DFT results

When SiH3N(CH3)2 adsorbed on Si-terminated PtSi(011) (axes b < a < c) precovered with 3.8 PF3 per nm² (supercell area of 1.58 nm²) is calculated with rev-vdW-DF2 (remark: the layer rearranges into a lower form than its reference), the shortest bond from adsorbate N to surface Si is 1.96 Å, the C-N bond length within the adsorbate is 1.50 Å, the N-Si bond length within the adsorbate is 1.85 Å and the longest Si-H bond length within the adsorbate is 1.49 Å.

We ran r2SCAN+rVV10 on pyridine adsorbed on bare β-Si3N4(10-10) (non-dissociative adsorption, θ = 0.76 nm⁻²) (remark: the gap nearly closes, so it's sensitive to the cell and method; a bond of the surface opens) and found that its shortest bond from adsorbate N to surface Si is 1.86 Å, its largest change in C-N bond length on adsorption is 0.015 Å and its largest change in C-C bond length on adsorption is -0.012 Å.